Q: What does r2SCAN give for tetragonal LaAu2Ga2 intermetallic [I4/mmm, no. 139]?
A: The Ga 4s electron count per atom (filled states) is 1.2, the occupied Ga 4s band centre relative to EF is -6.54 eV, the Ga 4p electron count per atom (filled states) is 2.3 and the occupied Ga 4p band centre relative to EF is -3.28 eV.